Computed values

## InGaBi2 (space group P3m1)
GGA-PBEsol results
electronic DOS in a window of about ±0.2 eV centered on the Fermi energy: 0.100 states/eV per atom

## TaW3Cu2 (space group Cmmm), +3% axial strain along [010] at fixed cross-section
r²SCAN results
electronic DOS in a window of about ±0.2 eV centered on the Fermi energy: 0.702 states/eV per atom
uniaxial normal stress (compression negative): 10.33 GPa

## Mo3MnIr4 (space group Cmmm)
optPBE-vdW results
electronic DOS in a window of about ±0.2 eV centered on the Fermi energy: 0.714 states/eV per atom
spin polarization P close to the Fermi level: 4.42 %
maximum site-projected spin moment: 2.256 μB

## TiAu2 (space group I4/mmm), +1.5% biaxial strain in the (110) plane
AM05 results
remark: doubtful: the smearing may have much effect on the result
electronic DOS in a window of about ±0.2 eV centered on the Fermi energy: 0.710 states/eV per atom
spin polarization P close to the Fermi level: 22.07 %
maximum site-projected spin moment: 0.219 μB